Calculations on triclinic C7H3Br2NO (space group P-1, No. 2) with r²SCAN+rVV10 yield a hole mass along an axis tilted 3° from [111] of 3.9 m_0, a hole mass along an axis tilted 23° from [10−1] of 22 m_0 and a hole mass along an axis tilted 19° from [1−11] of 30 m_0.
With r²SCAN+rVV10, we obtain for trigonal Li2ZnSe2 (space group P3m1, No. 156) a m_h* (ab plane) of 1.8 m_0 and a hole mass parallel to the c-axis of 0.34 m_0.
With r²SCAN+U+rVV10, we obtain for tetragonal Cs2RbMnCl6 (space group I4/mmm, No. 139) a m_h* (ab plane) of 9.7 m_0 and a hole mass parallel to the c-axis of 0.67 m_0.
Calculations on rhombohedral Ba6Gd2W3O18 (space group R-3m, No. 166) with r2SCAN yield a m_h* (ab plane) of 2.5 m_0 and a hole mass parallel to the c-axis of 7.2 m_0.